* cubic Co in Fm-3m, In impurity on the (111) surface, vicinal (332) face without reconstruction, 11.3 Å terraces separated by close-packed B ledges (triangular microfacets), one In solute per 7.3 Å of ledge, incorporated in place of an edge Co atom: r²SCAN+rVV10 on rescaled PBEsol geometries magnetic moment of In 0.1 μB